At the r²SCAN level, the substitutional Mg-F pair (both on Cu sites) in Cu (Fm-3m, No. 225) (supercell size: 108 sites) (remark: not checked against measurements; only an order of magnitude, with no vibrational entropy) shows a log₁₀ Keq for the pairing reaction X + Y ⇌ XY at 100 °C (dilute limit, concentrations normalized per host atom) of 9.8 and a log₁₀ Keq for the pairing reaction X + Y ⇌ XY at 400 °C (dilute limit, concentrations normalized per host atom) of 5.3.